{"formula": "CaBrCl", "sg": "P3m1", "xc": "r2SCAN+rVV10", "energy separation between the two highest valence bands [eV]": 0.10}
{"formula": "monoclinic RbLiPuCl5", "sg": "C2/c", "xc": "r2SCAN+rVV10", "magnetization M [μB per atom]": 0.62}
{"formula": "trigonal Y3Ir2", "sg": "P-3m1", "xc": "r²SCAN", "total DOS at the Fermi energy calculated with SOC [per eV per atom]": 0.48, "cohesive energy per atom with spin-orbit coupling (SOC) [eV/atom]": 5.81}
{"formula": "tetragonal Sc2AgAu3", "sg": "P4mm", "xc": "r²SCAN", "bare plasma frequency ωpl [eV]": 4.24, "root-mean-square Fermi velocity [×10⁵ m/s]": 6.30, "ρλ [×10⁻¹⁶ Ω m²]": 18.1, "minimum plasma frequency [eV]": 3.44, "highest plasma frequency ωp in any direction [eV]": 4.58, "product of resistivity and electron mean free path along the most favourable axis [×10⁻¹⁶ Ω m²]": 15.8}